{"formula": "the reaction AlCl3* → AlCl2* + Cl* on Al-terminated RuAl(100) precovered with 2.5 Me-amd per nm²", "case": "1.61 nm² cell, Me-amd: N,N'-dimethylacetamidinate", "xc": "harmonic transition-state theory on optB88-vdW//rev-vdW-DF2", "remark": "the same calculation in rev-vdW-DF2 missed its lab check on clean surfaces' barriers; the layer rearranges into a higher form than its reference, and a lower one may exist; the barrier may be too high, as the path starts above the reactants' lowest state; the saddle has no imaginary mode on a rigid slab; may be too fast, as any rise to the separated fragments isn't counted", "log10(k1/s⁻¹), forward step, T = 200 °C": 7.2, "log10(k1/s⁻¹), forward step, T = 300 °C": 8.1, "log10(k1/s⁻¹), forward step, T = 400 °C": 8.8}
{"formula": "gaseous Ga(OH)(Me-amd)2", "case": "name: bis(N,N'-dimethylacetamidinato)(hydroxo)gallium", "xc": "B2GP-PLYP-D3(BJ)//ωB97X-D3(BJ)", "remark": "not checked against measurements; the ion is at best metastable; a dipole-bound anion wouldn't show in this basis", "adiabatic EA (anion rearranges during geometry optimization) [eV]": -0.16}
{"formula": "reaction Al(CH3)* → Al* + CH3* on Al-terminated Al3Ta(110) precovered with 9.3 C per nm²", "case": "A = 1.4 nm²", "xc": "harmonic transition-state theory on r²SCAN+rVV10//rev-vdW-DF2", "remark": "the same calculation in rev-vdW-DF2 missed its lab check on clean surfaces' barriers; the surface itself rearranges; the layer rearranges into a lower form than its reference; the layer has a lower arrangement that the search missed; counts from the reactant's rearranged layer; the top may be too high, as its layer is in a higher form than the reactant's; the search may have missed a lower arrangement of the layer; may include a further rebuilding of the surface", "log10(k1/s⁻¹), forward step, T = 200 °C": 13.0, "log10(k1/s⁻¹), forward step, T = 300 °C": 13.1, "log10(k1/s⁻¹), forward step, T = 400 °C": 13.1}
{"formula": "surface reaction HCHO_ads → HCO_ads + H_ads on Ru(0001) with 5.9 × 10¹⁴ cm⁻² of preadsorbed Cl", "case": "A = 1.02 nm²", "xc": "optB88-vdW//rev-vdW-DF2", "remark": "the same calculation in rev-vdW-DF2 missed its lab check on clean surfaces' barriers", "activation energy from the adsorbed reactant [eV]": 0.24, "activation energy of the reverse reaction from the separately adsorbed products [eV]": 0.68, "coverage-induced shift of the transition-state energy from its clean-surface value, both relative to the gas phase [eV]": 0.48}